Computed values

WTa<sub>2</sub>TiN<sub>4</sub> (space group No. 156) by rev-vdW-DF2 → formation energy -1.2 eV per atom
Ca<sub>2</sub>LiPSe (space group No. 123) by DFT-PBEsol → formation energy -1.1 eV per atom
Cs2LaBiSe4 (space group P2/m) by DFT-r2SCAN → formation energy -1.5 eV per atom
ordered Ba<sub>2</sub>Sb<sub>0.75</sub>P<sub>0.25</sub> (space group No. 38) by DFT-PBEsol → formation energy -0.9 eV per atom
Ga4BAs5 (space group I-4) by DFT-PBEsol → formation energy -0.2 eV per atom
AlPtAuMg (space group No. 216) by OFR2 → formation energy -0.7 eV per atom
GaCo<sub>2</sub>Y<sub>2</sub> (space group No. 71) by DFT-r2SCAN → formation energy -0.3 eV per atom
Pt<sub>5</sub>Rh (space group No. 12) by BEEF-vdW → formation energy 0.0 eV per atom
PtTi2S3Se3 (space group P3m1) by rVV10 → formation energy -1.0 eV per atom
GaB<sub>2</sub>P<sub>3</sub> (space group No. 156) by DFT-PBEsol → formation energy -0.2 eV per atom
Ag<sub>4</sub>HClBr<sub>2</sub> (space group No. 10) by DFT (LDA) (remark: doubtful: it includes the strain energy of another functional's geometry) → formation energy -0.3 eV per atom
Zn<sub>3</sub>MgS<sub>2</sub>Te<sub>2</sub> (space group No. 38) by DFT-r2SCAN → formation energy -0.9 eV per atom